DFT results

cubic tungsten [Im3̄m], O hopping between interstitial positions, at the highest saddle for diffusion in three dimensions, O next to 5 W by r²SCAN → energy ħω of the lower of the two O modes transverse to the diffusion path (frozen lattice) 57 meV, upper local-mode energy ħω_⊥ of oxygen transverse to the path (frozen host) 106 meV
a-SiO₂ (4.1 OH/nm²), reaction O-H* + MoCl5 → O-MoCl4* + HCl, 1.45 nm² cell by r2SCAN+rVV10 (remark: not checked against measurements; one patch of a glass that a learned potential made; the slab has a lower form) → reaction energy from the separated reactants to the adsorbed products -0.54 eV, ΔE, separated reactants → separated products -0.20 eV, ΔE_rxn (separated reactants → separated products, surface annealed) -0.49 eV, reaction energy for desorption of the gaseous product 0.34 eV
monoclinic hafnia [P2₁/c], O-site H (H_O), threefold O site, charge +1 by r²SCAN → nearest-neighbor H–Hf distance 2.09 angstrom, radial force constant of the shortest H–Hf pair 1.5 eV/Å², distance between H and its 2nd closest neighboring Hf atom 2.16 angstrom, radial H–Hf force constant kr (2nd closest neighbouring Hf atom) 0.1 eV/Å², H–Hf distance (3rd nearest Hf atom) 2.18 angstrom, H–Hf stretching force constant for the 3rd nearest Hf atom 0.1 eV/Å²
B3 aluminum antimonide, Sb-site Si (Si_Sb), charge -1, no free-carrier scattering, 1e20 defects/cm³ by PBEsol (partly with r2SCAN force constants) + T-matrix and Boltzmann transport (remark: the same calculation in r2SCAN missed its lab check on dopants that give free carriers; the defect's scattering is probably a little low) → lattice thermal conductivity at 300 K with defect scattering from force-constant changes only 38.2 W m-1 K-1
(110)-oriented CoAl with Al(CH₃CH(CH₂)CH₃)2Cl adsorbed on its Al/Co-terminated surface by rev-vdW-DF2 (remark: some starts fell apart, so it may be short-lived) → Al–Cl bond distance in the adsorbate 2.38 angstrom
reaction H₂O₂ + Zr(OH)₃(OSi(OH)₃) → Zr(OH)₃(OOH) + Si(OH)₄ in aqueous solution, undissociated molecules at 1 mol/L in pure water, no explicit solvent by LC-ωPBE-D3(BJ)/SMD//B3LYP-D4 (remark: checked against only a few measurements) → ΔrG(25 °C) 16.0 kJ mol⁻¹
amorphous In-Ga-Zn-O (In:Ga:Zn = 1:3:2), Ga atom (with a share of the trapped electrons; neighbours O at 1.86, 1.89 and 1.90 Å; nearest metal Ga at 2.51 Å; 1.6 Å from the defect) at an O vacancy (charge 0; the missing O was bonded to 1 In and 2 Ga; nearest metals Ga at 1.5 Å, Ga at 1.6 Å, In at 2.7 Å, Zn at 3.3 Å and In at 3.5 Å) by LAK on r2SCAN geometries (remark: such values missed their lab check; a learned potential made the glass) → ⁷¹Ga quadrupole coupling constant (C_Q) -16.8 MHz, asymmetry ηQ of the quadrupole coupling tensor 0.40
amorphous In-Zn mixed oxide with a molar In-to-Zn ratio of 1:2, O atom (bonded to 2 In and 2 Zn; 2.92 Å from the defect) at an O vacancy holding two H (charge +2; as one H on metal and a hydroxyl; the missing O was bonded to 2 In and 2 Zn; nearest metals Zn at 2.0 Å, In at 2.1 Å, In at 2.6 Å, Zn at 3.0 Å and Zn at 3.0 Å) by r²SCAN (remark: not checked against measurements; a learned potential made the glass; without the cell's charged background, about 0.2 eV higher per unit of positive charge; with the core hole its sign may differ) → initial-state chemical shift of the O 1s binding energy from its mean in the defect-free film 0.14 eV, O 1s binding energy shift in the initial-state approximation, relative to the same atom without the defect 0.04 eV
SiF₂I₂* on Si-terminated CoSi₂(111) by rev-vdW-DF2 (remark: this method missed its lab check on binding energies) → Gibbs adsorption energy within the harmonic approximation at 200 °C and 10 Pa 0.85 eV, Gibbs adsorption energy within the harmonic approximation at 300 °C and 10 Pa 1.11 eV, Gibbs adsorption energy within the harmonic approximation at 400 °C and 10 Pa 1.36 eV
reaction Ni(CH3N(CH2)CH2CH(CH3)O)(dmap)* → Ni(dmap)* + CH3N(CH2)CH2CH(CH3)O* on Ni-terminated δ-Ni2Si(100) (axes b < a < c), dmap: 1-dimethylamino-2-propoxide by rev-vdW-DF2 (remark: this method missed its lab check; the saddle has no imaginary mode on a rigid slab) → intrinsic activation energy of the surface step, from the adsorbed reactant 0.75 eV
amorphous In-Ga-Zn-O (In:Ga:Zn = 1:4:1), O atom (bonded to 1 In, 2 Ga and 1 Zn at 1.93 to 2.35 Å), defect-free, quenched sample 2 by LAK on r2SCAN geometries (remark: such values missed their lab check; a learned potential made the glass) → ¹⁷O quadrupole coupling constant (C_Q) -1.91 MHz
interstitial H in a stack of orthorhombic Hf0.5Zr0.5O2 between TiN(111) electrodes, 1.8 Å from the electrode's outer plane at interface 2, 6.3×10¹³ per cm² by LAK (remark: one site in one model; the oxide holds a little charge at the Fermi level; only its sign was checked against measurements) → shift in electron barrier height (positive if the EWF increases) 0.04 eV
loss of a neutral Bi atom on electron ionization of gaseous Bi(NH₂) to leave NH₂⁺ and 2 free electrons by CCSD(T)//ωB97X-D3(BJ) (remark: not checked against measurements) → thermochemical threshold at 0 K 13.05 eV
gas-phase reaction BMe2(NEt2) → BMe2(NHEt) + C2H4 by r2SCAN-D4//PBE0-D3(BJ) (remark: not checked against measurements) → reaction enthalpy at 298 K 75.8 kJ mol⁻¹
rock-salt magnesia, O-site B (B_O), charge +3, B relaxed off the site, like an interstitial beside a vacancy, no free-carrier scattering, 1e20 defects/cm³, 300 K, relaxation-time approximation by PBEsol (partly with r2SCAN force constants) + T-matrix and Boltzmann transport (remark: the same calculation in r2SCAN missed its lab check on dopants that give free carriers; the defect's scattering is probably a little low) → phonon frequency f_50 at 50% of the accumulated κph 5.4 THz, phonon mean free path at 50% cumulative thermal conductivity 28 nm
tetragonal (P42/nmc) Hf0.5Zr0.5O2 with La on 12.5% of the cation sites and compensating vacancies on 3.12% of the O sites, clamped to the polar phase's (001) plane at +2% biaxial strain, in its own lowest orientation, one quasi-random Hf14Zr14La4O62 cell by r2SCAN+rVV10 (remark: the tetragonal cell is distorted, and is tetragonal only on average) → average AIM (Bader) charge of La 2.16 e, average AIM (Bader) charge of Hf 2.73 e, average AIM (Bader) charge of Zr 2.68 e, average AIM (Bader) charge of O -1.36 e
InGaZnO₄:Tl (R3m, 11.1% substitution on the Ga site, [Tl] = 1.4×10²¹ cm⁻³), crystal with Ga and Zn in separate layers, periodic array of neutral dopants, at the undoped r2SCAN lattice, no spin-orbit coupling by r²SCAN (remark: not checked against measurements) → zone-folding-corrected conduction-band group velocity relative to the undoped band's, at the Fermi level that one electron per dopant would give 0.93, unfolded conduction-band spectral weight at the Fermi level expected for one electron per dopant 77 %, contribution of thallium orbitals to the conduction band at the hypothetical Fermi surface for one electron per dopant 17 %, pre-doping CB weight on the replaced atom at EF for 1 e⁻ per dopant 1.8 %
gas-phase dissociative electron attachment e⁻ + Al(iPr)Cl2 → AlCl2 + iPr⁻ by B2GP-PLYP-D3(BJ)//ωB97X-D3(BJ) (remark: not checked against measurements) → thermochemical threshold at 0 K 3.42 eV
porous low-k organosilicate glass (SiCOH) with two methyl groups per three Si atoms (simulated as Si₂₇C₁₈O₄₅H₅₄), one CH4 molecule, at one cell's bottleneck, centred 3.16 Å from the nearest atom of the undisturbed glass, closest contact H to H 2.90 Å by transition-state theory on r2SCAN+rVV10 (remark: not checked against measurements; the glass is a bond-switching model; uncertain by an order of magnitude or more; a real film may be far more permeable) → log_10 of the 25 °C dilute-gas permeability through that cell, expressed in mol s⁻¹ m⁻¹ Pa⁻¹ -11.4, log_10 of the 200 °C dilute-gas permeability through that cell, expressed in mol s⁻¹ m⁻¹ Pa⁻¹ -11.9, log_10 of the 400 °C dilute-gas permeability through that cell, expressed in mol s⁻¹ m⁻¹ Pa⁻¹ -12.1
diamond-cubic germanium [Fd3̄m], vacancy–O complex (v_Ge–Oᵢ), at the measured lattice, charge -1, spin 1/2, about Cs symmetry, nucleus: Ge with 4 Ge at 2.46 to 2.55 Å, 5.55 Å from the atom with the most spin by r2SCAN on HSE06 geometries (remark: probably depends on the cell's size; sensitive to the k-mesh; the isotropic part lacks core polarization) → ⁷³Ge Fermi contact hyperfine interaction -36.4 MHz, ⁷³Ge dipolar hyperfine constant T (A∥ = a_iso + 2T) -2.50 MHz
SiHCl₃ on clean Co(0001), coverage 1.19 per nm², intact by r2SCAN+rVV10 (remark: this method missed its lab check; at best metastable, as a reacted form is lower in r2SCAN+rVV10) → E_slab+ads − E_slab − E_ads,free -0.52 eV
gaseous RuO, name: ruthenium monoxide by ωB97X-D3(BJ) → r(Ru-O) 1.690 angstrom
Ir(111) + 1.3 N/nm² (adsorbed on the bare surface), 0.76 nm² cell by r2SCAN+rVV10 (remark: this method missed its lab check on level shifts) → work function 5.67 eV, Δφ vs. the unmodified surface 0.02 eV
anatase TiO2 with 1 P for Ti and 1 N for O in 8 formula units, lowest arrangement found, stress-free, space group P1, the ideal anatase cell's axes a ≤ b by r2SCAN+rVV10 (remark: not checked against measurements; the cell is polar, so this may be a frozen ferroelectric's response; includes local shifts around the defects) → ionic polarisation (point-charge model, formal valences) 20.1 μC/cm²